Calculated properties

* the reaction MoOF2* → MoF2* + O* on Mo(321): RPBE//rev-vdW-DF2 activation barrier relative to the adsorbed reactant 0.43 eV
* reaction Ru(C2H5)Cp(CO)2* → Ru(C2H5)Cp(CO)* + CO* on Ru(0001) precovered with 5.0 C2H5 per nm², A = 1.59 nm²: optB88-vdW//rev-vdW-DF2 (remark: the same calculation in rev-vdW-DF2 missed its lab check on clean surfaces' barriers; the layer rearranges into a higher form than its reference, and a lower one may exist; the search may have missed a lower arrangement of the layer) activation barrier relative to the adsorbed reactant 0.72 eV, transition-state energy referenced to the vapor-phase reactant -0.65 eV
* SiHF* → SiH* + F* on the Si-terminated (10-11) surface of hexagonal MoSi2: RPBE//rev-vdW-DF2 activation barrier relative to the adsorbed reactant 0.41 eV
* dissociation of adsorbed CH2F2 into adsorbed CHF2 and H on Ir(211): r2SCAN+rVV10//rev-vdW-DF2 (remark: the same calculation in rev-vdW-DF2 missed its lab check) activation barrier relative to the adsorbed reactant 0.27 eV, transition-state energy referenced to the vapor-phase reactant -0.14 eV
* C5H7O2* (acac) → CH3C(O)CHC(CH2)O* + H* on mixed Ni/Si-terminated NiSi(111), acac: acetylacetonate: optB88-vdW//rev-vdW-DF2 (remark: the same calculation in rev-vdW-DF2 missed its lab check) activation barrier relative to the adsorbed reactant 0.78 eV
* dissociation of adsorbed CH3CH(CH3)N into adsorbed CH3C(CH3)N and H on Ni(111): rev-vdW-DF2 (remark: this method missed its lab check) activation barrier relative to the adsorbed reactant 0.75 eV
* loss of one H atom from adsorbed Ti(NH2)Br2 to the N/Ti-terminated TiN(100) surface, leaving Ti(NH)Br2* and H*: r2SCAN+rVV10//rev-vdW-DF2 (remark: the same calculation in rev-vdW-DF2 missed its lab check) activation barrier relative to the adsorbed reactant 0.99 eV
* dissociation of adsorbed CH3C(CH3)NC(CH3)(O)O into adsorbed CH3C(CH3)NC(CH3)O and O on Cu(111): rev-vdW-DF2 (remark: this method missed its lab check) activation barrier relative to the adsorbed reactant 0.28 eV
* the reaction CO2* → CO* + O* on Al/Ni-terminated NiAl(110) precovered with 4.3 CO per nm², 0.94 nm² cell: RPBE//rev-vdW-DF2 (remark: the saddle is mainly another motion than the bond's breaking; the reactant is unbound in this method, so this means little) activation barrier relative to the adsorbed reactant 0.39 eV
* CHCCCHCHC(ads) → CCHCHC(ads) + CHC(ads) on Rh(211): optB88-vdW//rev-vdW-DF2 (remark: the same calculation in rev-vdW-DF2 missed its lab check) activation barrier relative to the adsorbed reactant 1.18 eV
* MoO(NH2)(OH)* → MoO(NH2)* + OH* on the Mo/N-terminated β-Mo2N(001) surface: optB88-vdW//rev-vdW-DF2 (remark: the same calculation in rev-vdW-DF2 missed its lab check) activation barrier relative to the adsorbed reactant 0.39 eV
* Al–Br bond cleavage in Al(CH3CH(CH2)CH3)2Br* to give Al(CH3CH(CH2)CH3)2* and Br* on the Al-terminated (110) surface of Al3Ta: optB88-vdW//rev-vdW-DF2 (remark: the same calculation in rev-vdW-DF2 missed its lab check) activation barrier relative to the adsorbed reactant 0.28 eV, transition-state energy referenced to the vapor-phase reactant -1.49 eV
* cyclo[C(CH2CH3)(SiCl)CHCHCHCH](a) → cyclo[C(CH2CH3)(Si)CHCHCHCH](a) + Cl(a) step on a CoSi2(111) slab with Si termination: optB88-vdW//rev-vdW-DF2 (remark: the same calculation in rev-vdW-DF2 missed its lab check; the saddle has no imaginary mode on a rigid slab; a lower path, on which other bonds change too, may exist; the barrier may be too low, as DFT didn't follow the whole path) activation barrier relative to the adsorbed reactant 0.94 eV
* the reaction AlH(CH3)2Cl* → AlH(CH3)2* + Cl* on Al/Ir-terminated IrAl(110): optB88-vdW//rev-vdW-DF2 (remark: the same calculation in rev-vdW-DF2 missed its lab check; a bond is so stretched that an adsorbate may be little more than its pieces) activation barrier relative to the adsorbed reactant 0.39 eV
* CH2C(C)CH2* dissociation into CH2CC* and CH2* on the Al-terminated θ-CuAl2(001) surface: r2SCAN+rVV10//rev-vdW-DF2 (remark: the same calculation in rev-vdW-DF2 missed its lab check; the surface itself rearranges) activation barrier relative to the adsorbed reactant 1.69 eV
* reaction Si2Cl6* → 2 SiCl3* on Si-terminated C49-TiSi2(021) (axes a < c < b): rev-vdW-DF2 (remark: this method missed its lab check; only an estimate, as no saddle converged; further bonds break past the saddle) activation barrier relative to the adsorbed reactant 0.74 eV, transition-state energy referenced to the vapor-phase reactant 0.26 eV
* the reaction CH3* → CH2* + H* on Ru/Si-terminated CsCl-type RuSi(110): RPBE//rev-vdW-DF2 activation barrier relative to the adsorbed reactant 0.94 eV
* reaction HMe-amd* → Me-amd* + H* on Si-terminated MnP-type RhSi(011) (axes b < a < c), HMe-amd: N,N'-dimethylacetamidine, Me-amd: N,N'-dimethylacetamidinate: optB88-vdW//rev-vdW-DF2 (remark: the same calculation in rev-vdW-DF2 missed its lab check) activation barrier relative to the adsorbed reactant 0.75 eV, transition-state energy referenced to the vapor-phase reactant -1.38 eV
* the reaction ScCp2Cl* → ScCp2* + Cl* on Al/Sc-terminated Al3Sc(111): RPBE//rev-vdW-DF2 activation barrier relative to the adsorbed reactant 0.49 eV, transition-state energy referenced to the vapor-phase reactant 0.32 eV
* dissociation of adsorbed CHNH into HCN* and H* on Si-terminated NbSi2(10-12): rev-vdW-DF2 (remark: this method missed its lab check; the surface itself rearranges) activation barrier relative to the adsorbed reactant 0.97 eV
* reaction Zr(N(CH3)2)3* → Zr(N(CH3)2)2* + N(CH3)2* on Si-terminated ZrSi2(021) (axes c < a < b): rev-vdW-DF2 (remark: this method missed its lab check) activation barrier relative to the adsorbed reactant 0.19 eV